First-principles data

crystal; symmetry; case; expt.; functional; ionization potential (IP) [eV]
alpha-GeTe; R3m; (11-20) surface, 6.3 Å film; -; LDA; 5.06
BN; -; 2D slab; -; HSE06; 6.62
orthorhombic tridymite (SiO2); C222_1; (110) surface, 8.8 Å film; SiO2 (amorphous): ionisation energy = 9.4 eV; HSE06@PBE; 8.47
ordered Ge0.5Si0.5O2; P2_1/c; (001) surface, 9.4 Å film; -; r2SCAN; 7.52